At the r²SCAN+rVV10 level, DySe2 (space group P4/nmm) shows a bulk modulus K of 87 GPa. At the r2SCAN level, chalcopyrite CdGeP2 (space group I-42d) shows a ρ of 4.57 g/cm^3, an energy relative to competing phases of -18 meV atom⁻¹ and an energy of cohesion of 3.10 eV atom⁻¹. Experiment gives it a density of 4.48 g/cm³ (chalcopyrite). At the r²SCAN+U level, orthorhombic Ca3Mn2O7 (space group Cmc21) shows a formation energy of -2.68 eV atom⁻¹. At the r2SCAN level, a neutral lanthanum monovacancy in La3RuTl (space group P63/m) (in the lanthanum-rich limit) shows an E_f of 2.25 eV. According to r²SCAN+rVV10, GdSbBr6 (space group C2) (remark: the magnetic order is undecided) has a total magnetic moment per atom of 0.88 μB/atom. At the r2SCAN level, HfTi2O6 (space group Pbcn) shows a ρ of 6.52 g/cm^3, an energy relative to competing phases of 9 meV atom⁻¹ and an energy of cohesion of 7.12 eV atom⁻¹. At the the study of doping limits (r²SCAN+rVV10, against HSE06's band edges) level, NaCl-type TlI shows a p-type pinning energy relative to the VBM of -0.71 eV. At the r²SCAN+U+rVV10 level, the (101) surface of TiVO4 (space group C2221) shows an ionization potential of 5.11 eV. According to HSE06, OsSbTe (space group P21/c) has a calculated smallest direct band-gap energy Eg,dir of 1.85 eV, a calculated E_gap with SO coupling of 1.47 eV, a ρ of 11.06 g/cm^3 and an energy relative to competing phases of -20 meV atom⁻¹. Experiment gives OsSbTe (P21/c) a density of 10.96 g/cm³ (arsenopyrite type, 298 K, X-ray density). At the r2SCAN level, YPd2Ge (space group Pnma) shows a mean energy for a set of vacant lattice sites of 1.37 eV. At the r²SCAN+U level, the (001) surface of Mg2MoO4 (space group Pbca) shows an ionization potential of 4.33 eV. At the r²SCAN, against HSE06's band edges level, strontium incorporated on the yttrium sublattice in Y2Mo3O12 (space group Pba2) shows an acceptor transition level relative to the valence band maximum of 1.24 eV and an ionisation energy of the defect's deepest level with respect to the closer band edge of 1.24 eV. At the HSE06 level, Ag2Ga2TeSe3 (space group C2) shows a calculated bandgap energy of 1.37 eV. At the the study of a defect (r²SCAN, against HSE06's band edges, with one trapped carrier's self-interaction removed) level, Li on Zn's site in ZnAlPSe (space group R3m) shows a defect formation energy at mid-gap under the most favorable growth conditions of 0.47 eV. According to r2SCAN, Zn2AsN3 (space group Cmc21) has a total magnetic moment per atom of 0.00 μB/atom. At the r²SCAN+rVV10 level, a neutral nitrogen monovacancy in Pr2MnN3 (space group Immm) (in the nitrogen-rich limit) shows an E_f of 0.77 eV.